{"formula": "trigonal Ge1 Ru2 Si1", "sg": "P-3m1, no. 164", "case": "superlattice with 3/3 periodicity", "xc": "PET-MAD-S 1.6 (machine-learned potential)", "G_VRH [GPa]": 118.9, "Young's modulus (Voigt–Reuss–Hill average) [GPa]": 300.9, "Voigt-Reuss-Hill Poisson ratio ν_VRH": 0.266, "speed of sound (longitudinal, polycrystalline) [km s⁻¹]": 6.208, "speed of sound (shear waves, polycrystal) [km s⁻¹]": 3.506, "Debye temperature derived from elastic moduli [K]": 493.7}
{"formula": "MgZnO2", "sg": "P4/mmm", "case": "1 + 1 superlattice", "xc": "PBEsol0", "G_VRH [GPa]": 109.2, "Young's modulus (Voigt–Reuss–Hill average) [GPa]": 275.5, "Voigt-Reuss-Hill Poisson ratio ν_VRH": 0.261, "speed of sound (longitudinal, polycrystalline) [km s⁻¹]": 7.899, "speed of sound (shear waves, polycrystal) [km s⁻¹]": 4.491, "Debye temperature derived from elastic moduli [K]": 706.1}
{"formula": "rhombohedral B1 Ga1 Hf2", "sg": "R3m, no. 160", "xc": "PET-OMat-S (machine-learned potential)", "G_VRH [GPa]": 57.14, "Young's modulus (Voigt–Reuss–Hill average) [GPa]": 145.8, "elastic tensor component C11 [GPa]": 191.9, "elastic tensor component C12 [GPa]": 82.07, "elastic tensor component C13 [GPa]": 65.02, "elastic tensor component C33 [GPa]": 173.1}
{"formula": "zinc blende CdSe", "xc": "DFT-PBEsol", "G_VRH [GPa]": 15.31, "Young's modulus (Voigt–Reuss–Hill average) [GPa]": 41.86, "elastic tensor component C11 [GPa]": 63.94, "elastic tensor component C12 [GPa]": 46.70, "elastic tensor component C44 [GPa]": 22.49, "Voigt-Reuss-Hill Poisson ratio ν_VRH": 0.367, "lab value": "CdSe (F-43m): Young's modulus 53 GPa (film, on GaSb (211)B substrate, nanoindentation); CdSe (P63mc): shear modulus 15.3 GPa, Poisson's ratio 0.37"}
{"formula": "hexagonal C2 Ga1 Ge1 Mn2 Zr2", "sg": "P-6m2, no. 187", "case": "superlattice with 1/1 periodicity", "xc": "PET-OMat-S (machine-learned potential)", "G_VRH [GPa]": 74.77, "Young's modulus (Voigt–Reuss–Hill average) [GPa]": 189.2, "elastic tensor component C11 [GPa]": 230.4, "elastic tensor component C12 [GPa]": 91.15, "elastic tensor component C13 [GPa]": 91.44, "elastic tensor component C33 [GPa]": 203.7}
{"formula": "orthorhombic Fe1 Ni4 Pt1", "sg": "Amm2, no. 38", "xc": "PET-OMat-S (machine-learned potential)", "G_VRH [GPa]": 92.38, "Young's modulus (Voigt–Reuss–Hill average) [GPa]": 237.3, "max. Γ phonon freq. (computed cell) [cm⁻¹]": 268.2, "Voigt-Reuss-Hill Poisson ratio ν_VRH": 0.284, "speed of sound (longitudinal, polycrystalline) [km s⁻¹]": 5.193, "speed of sound (shear waves, polycrystal) [km s⁻¹]": 2.850}
{"formula": "orthorhombic Al3 Nb2 Pt3", "sg": "Pmmn, no. 59", "case": "superlattice with 2/2 periodicity", "xc": "PET-MAD-S 1.6 (machine-learned potential)", "G_VRH [GPa]": 81.19, "Young's modulus (Voigt–Reuss–Hill average) [GPa]": 209.6, "Voigt-Reuss-Hill Poisson ratio ν_VRH": 0.291, "speed of sound (longitudinal, polycrystalline) [km s⁻¹]": 4.933, "speed of sound (shear waves, polycrystal) [km s⁻¹]": 2.679, "Debye temperature derived from elastic moduli [K]": 355.9}
{"formula": "orthorhombic Hf1 N1 Zn1 Zr1", "sg": "Amm2, no. 38", "case": "superlattice with 1/1 periodicity", "xc": "PET-OMat-S (machine-learned potential)", "G_VRH [GPa]": 83.78, "Young's modulus (Voigt–Reuss–Hill average) [GPa]": 209.0, "max. Γ phonon freq. (computed cell) [cm⁻¹]": 542.0, "Voigt-Reuss-Hill Poisson ratio ν_VRH": 0.247, "speed of sound (longitudinal, polycrystalline) [km s⁻¹]": 5.159, "speed of sound (shear waves, polycrystal) [km s⁻¹]": 2.989}
{"formula": "orthorhombic Sc2 Se1 Zn1", "sg": "Cmcm, no. 63", "xc": "PET-MAD-S 1.6 (machine-learned potential)", "G_VRH [GPa]": 38.01, "Young's modulus (Voigt–Reuss–Hill average) [GPa]": 97.35, "max. Γ phonon freq. (computed cell) [cm⁻¹]": 235.0, "Voigt-Reuss-Hill Poisson ratio ν_VRH": 0.281, "speed of sound (longitudinal, polycrystalline) [km s⁻¹]": 5.064, "speed of sound (shear waves, polycrystal) [km s⁻¹]": 2.797}
{"formula": "monoclinic Al1 Ga2 Ir2 La1 Y1", "sg": "Cm, no. 8", "case": "superlattice with 1/1 periodicity", "xc": "MACE-MPA-0 (machine-learned potential)", "G_VRH [GPa]": 40.34, "Young's modulus (Voigt–Reuss–Hill average) [GPa]": 106.1, "max. Γ phonon freq. (computed cell) [cm⁻¹]": 289.5, "Voigt-Reuss-Hill Poisson ratio ν_VRH": 0.315, "speed of sound (longitudinal, polycrystalline) [km s⁻¹]": 4.022, "speed of sound (shear waves, polycrystal) [km s⁻¹]": 2.090}
{"formula": "monoclinic S4 Se1 Sr6 Te1", "sg": "C2, no. 5", "xc": "PET-OMat-S (machine-learned potential)", "G_VRH [GPa]": 28.32, "Young's modulus (Voigt–Reuss–Hill average) [GPa]": 69.79, "max. Γ phonon freq. (computed cell) [cm⁻¹]": 228.7, "Voigt-Reuss-Hill Poisson ratio ν_VRH": 0.232, "speed of sound (longitudinal, polycrystalline) [km s⁻¹]": 4.529, "speed of sound (shear waves, polycrystal) [km s⁻¹]": 2.675}
{"formula": "Cu4Sn2BiSb", "sg": "P-6m2", "case": "1 + 1 superlattice", "xc": "PET-MAD-S 1.6 (machine-learned potential)", "G_VRH [GPa]": 32.63, "Young's modulus (Voigt–Reuss–Hill average) [GPa]": 86.48, "elastic tensor component C11 [GPa]": 124.4, "elastic tensor component C12 [GPa]": 72.70, "elastic tensor component C13 [GPa]": 53.41, "elastic tensor component C33 [GPa]": 134.5}
{"formula": "Hf2GaC", "sg": "R-3m", "xc": "PET-MAD-S 1.6 (machine-learned potential)", "G_VRH [GPa]": 95.16, "Young's modulus (Voigt–Reuss–Hill average) [GPa]": 231.8, "elastic tensor component C11 [GPa]": 297.2, "elastic tensor component C12 [GPa]": 65.47, "elastic tensor component C13 [GPa]": 48.43, "elastic tensor component C33 [GPa]": 311.9}
{"formula": "monoclinic Co2 Fe2 Ni3 Pd3", "sg": "Pc, no. 7", "case": "superlattice with 2/2 periodicity", "xc": "SevenNet-l3i5 (machine-learned potential)", "G_VRH [GPa]": 65.60, "Young's modulus (Voigt–Reuss–Hill average) [GPa]": 172.1, "Voigt-Reuss-Hill Poisson ratio ν_VRH": 0.312, "speed of sound (longitudinal, polycrystalline) [km s⁻¹]": 5.005, "speed of sound (shear waves, polycrystal) [km s⁻¹]": 2.616, "Debye temperature derived from elastic moduli [K]": 374.9}
{"formula": "monoclinic Al1 Cu1 Pt2 W2", "sg": "P21/m, no. 11", "case": "superlattice with 2/2 periodicity", "xc": "EAM (force field)", "G_VRH [GPa]": 39.61, "Young's modulus (Voigt–Reuss–Hill average) [GPa]": 108.4, "Voigt-Reuss-Hill Poisson ratio ν_VRH": 0.369, "speed of sound (longitudinal, polycrystalline) [km s⁻¹]": 3.523, "speed of sound (shear waves, polycrystal) [km s⁻¹]": 1.607, "Debye temperature derived from elastic moduli [K]": 217.2}
{"formula": "rhombohedral Hf2 Rh1 Ti3", "sg": "R-3m, no. 166", "xc": "SevenNet-0 (machine-learned potential)", "G_VRH [GPa]": 13.52, "Young's modulus (Voigt–Reuss–Hill average) [GPa]": 39.22, "elastic tensor component C11 [GPa]": 136.3, "elastic tensor component C12 [GPa]": 116.2, "elastic tensor component C13 [GPa]": 132.8, "elastic tensor component C33 [GPa]": 208.7}
{"formula": "orthorhombic S1 Se2 Te1 Zn4", "sg": "P2221, no. 17", "case": "superlattice with 2/2 periodicity", "xc": "PET-OMat-S (machine-learned potential)", "G_VRH [GPa]": 26.64, "Young's modulus (Voigt–Reuss–Hill average) [GPa]": 68.65, "Voigt-Reuss-Hill Poisson ratio ν_VRH": 0.289, "speed of sound (longitudinal, polycrystalline) [km s⁻¹]": 4.243, "speed of sound (shear waves, polycrystal) [km s⁻¹]": 2.313, "Debye temperature derived from elastic moduli [K]": 265.8}
{"formula": "YScTa2Ir4Sb4", "sg": "P21", "case": "2 + 2 superlattice", "xc": "PET-MAD-S 1.6 (machine-learned potential)", "G_VRH [GPa]": 59.48, "Young's modulus (Voigt–Reuss–Hill average) [GPa]": 155.2, "Voigt-Reuss-Hill Poisson ratio ν_VRH": 0.305, "speed of sound (longitudinal, polycrystalline) [km s⁻¹]": 4.287, "speed of sound (shear waves, polycrystal) [km s⁻¹]": 2.271, "Debye temperature derived from elastic moduli [K]": 273.8}
{"formula": "orthorhombic Al2 Co1 Fe2 Ga2", "sg": "Fmmm, no. 69", "case": "superlattice with 1/1 periodicity", "xc": "PET-OMat-S (machine-learned potential)", "G_VRH [GPa]": 93.92, "Young's modulus (Voigt–Reuss–Hill average) [GPa]": 232.3, "max. Γ phonon freq. (computed cell) [cm⁻¹]": 383.6, "Voigt-Reuss-Hill Poisson ratio ν_VRH": 0.237, "speed of sound (longitudinal, polycrystalline) [km s⁻¹]": 6.452, "speed of sound (shear waves, polycrystal) [km s⁻¹]": 3.789}
{"formula": "tetragonal As1 La2 P1 Pd4 Sb2", "sg": "P-4m2, no. 115", "case": "superlattice with 1/1 periodicity", "xc": "PET-OMat-S (machine-learned potential)", "G_VRH [GPa]": 26.95, "Young's modulus (Voigt–Reuss–Hill average) [GPa]": 74.21, "max. Γ phonon freq. (computed cell) [cm⁻¹]": 244.9, "Voigt-Reuss-Hill Poisson ratio ν_VRH": 0.377, "speed of sound (longitudinal, polycrystalline) [km s⁻¹]": 4.063, "speed of sound (shear waves, polycrystal) [km s⁻¹]": 1.807}
{"formula": "TiNbC", "sg": "P3m1", "case": "1 + 1 superlattice", "xc": "MACE-MPA-0 (machine-learned potential)", "G_VRH [GPa]": 67.35, "Young's modulus (Voigt–Reuss–Hill average) [GPa]": 179.5, "max. Γ phonon freq. (computed cell) [cm⁻¹]": 552.7, "Voigt-Reuss-Hill Poisson ratio ν_VRH": 0.333, "speed of sound (longitudinal, polycrystalline) [km s⁻¹]": 6.574, "speed of sound (shear waves, polycrystal) [km s⁻¹]": 3.292}
{"formula": "Cu2GeSTe2", "sg": "Imm2", "xc": "PET-OMat-S (machine-learned potential)", "G_VRH [GPa]": 21.76, "Young's modulus (Voigt–Reuss–Hill average) [GPa]": 57.66, "Voigt-Reuss-Hill Poisson ratio ν_VRH": 0.325, "speed of sound (longitudinal, polycrystalline) [km s⁻¹]": 3.895, "speed of sound (shear waves, polycrystal) [km s⁻¹]": 1.984, "Debye temperature derived from elastic moduli [K]": 228.2}
{"formula": "monoclinic Ir1 Nb2 Pt1 Si2", "sg": "P21/c, no. 14", "case": "superlattice with 2/2 periodicity", "xc": "PET-OMat-S (machine-learned potential)", "G_VRH [GPa]": 104.2, "Young's modulus (Voigt–Reuss–Hill average) [GPa]": 271.4, "Voigt-Reuss-Hill Poisson ratio ν_VRH": 0.302, "speed of sound (longitudinal, polycrystalline) [km s⁻¹]": 5.666, "speed of sound (shear waves, polycrystal) [km s⁻¹]": 3.018, "Debye temperature derived from elastic moduli [K]": 405.1}
{"formula": "trigonal Al2 Au2 Hf1 Ni2 Zr1", "sg": "P-3m1, no. 164", "case": "superlattice with 2/2 periodicity", "xc": "PET-OMat-S (machine-learned potential)", "G_VRH [GPa]": 56.32, "Young's modulus (Voigt–Reuss–Hill average) [GPa]": 149.0, "elastic tensor component C11 [GPa]": 223.2, "elastic tensor component C12 [GPa]": 110.4, "elastic tensor component C13 [GPa]": 94.61, "elastic tensor component C33 [GPa]": 215.3}